formula  space group  case  theory  result
tetragonal In3Hg2Ag3Se8  P-4  -  HISS  hole mass (harmonic mean over directions) 0.238 m_e
monoclinic CuAu3Mg  C2/c  neutral missing Mg atom (v_Mg), 30-atom host supercell  r2SCAN meta-GGA  density of states within about 0.4 eV of the Fermi level 0.290 states/eV per atom